Computed values

Task: estimate the RPA@r2SCAN on r2SCAN+rVV10 geometries result for the 180° domain wall on the (10-10) plane in wurtzite ZnO (zigzag inversion domain boundary IDB*) (remark: not checked against measurements; in a short cell, with convergence untested).
Answer: DW energy 177 mJ/m² and domain-wall sideways-motion barrier per unit area (entire wall advancing one step) 247.0 mJ/m²

Task: estimate the r2SCAN result for the 180° domain wall on the (10-10) plane in wurtzite CuBr (m-plane IDB*, -3% basal-plane biaxial strain) (remark: not checked against measurements; a lower form on the path isn't counted).
Answer: DW energy -47.1 mJ/m² and domain-wall sideways-motion barrier per unit area (entire wall advancing one step) 87.0 mJ/m²